First-principles data

- Ge$_{15}$OsO$_{32}$ [C2, monoclinic]: r2SCANh calculated band gap 1.59 eV
- NiHf$_{3}$S$_{6}$ [R3, rhombohedral]: hybrid DFT (HSE06) calculated band gap 1.20 eV
- CaMgCo$_{2}$Si$_{2}$ [P4/nmm, tetragonal]: r2SCAN+rVV10 calculated band gap 0.00 eV
- LaAlSi$_{2}$S$_{6}$ [R3, rhombohedral]: DD-RSH-CAM with spin-orbit coupling calculated band gap 3.00 eV
- LaBi$_{2}$O$_{4}$I [P4/mmm, tetragonal]: DD-r2SCANH with spin-orbit coupling calculated band gap 2.08 eV
- CaAuAs [P6$_{3}$/mmc, hexagonal]: DFT (r2SCAN) calculated band gap 0.00 eV
- NaV$_{8}$S$_{10}$ [Pmm2, orthorhombic]: DFT (r2SCAN) calculated band gap 0.00 eV
- Os2Ir5Al8 [Cmmm]: DFT (r2SCAN) calculated band gap 0.00 eV